Compound	Case	Theory	Remark	Harm. freq. [cm^-1]
a-SiO2 with 4.1 surface OH sites per nm²	band of the C-C stretch of CH bonded to two C and Hf (the lower in wavenumber of 2 such; one mode per cell) at the reacting site after the step O-H* + O-Hf(C5H5)(NMe2)2* → (O)2Hf(C5H5)(NMe2)* + HNMe2 (earlier: HfCp(NMe2)3 binds at O-H and loses NMe2 as HNMe2), computational cell 1.5 nm² in area	rev-vdW-DF2	such values missed their lab check in r2SCAN+rVV10; one small patch, and a learned potential made the glass; the product may have lower forms	1123